DFT results

compound	space group	method	DOS at the Fermi level [per eV per atom]
tetragonal YSc<sub>2</sub>Cu<sub>3</sub>	P4/mmm, No. 123	DFT (r2SCAN)	0.60
orthorhombic SrAuZn<sub>2</sub>Ga	Imm2, No. 44	DFT (r2SCAN)	0.49